{"compound": "bare Cu(100)", "system": "ordered monolayer of the amine C8H19N (R-NH2 → RNH2*, R = octyl), 4.51 molecules per nm², 2 per cell", "method": "rev-vdW-DF2", "remark": "not checked against measurements; not every molecule is bonded to the surface", "reaction energy per molecule (from the uncoated surface and the gas, negative if favourable) [eV]": -1.26, "reaction energy per area (from the uncoated surface and the gas, negative if favourable) [eV/nm²]": -5.7}
{"compound": "clean W(110)", "system": "ordered monolayer of the alkyne C14H26 (R-C≡CH → RCC* + ½ H2, R = dodecyl), surface density 4.04 molecules per nm², 2 in each cell", "method": "r2SCAN+rVV10 on rev-vdW-DF2 geometries", "remark": "not checked against measurements", "reaction energy per molecule (from the uncoated surface and the gas, negative if favourable) [eV]": -4.99, "work function of the uncoated surface [eV]": 5.02}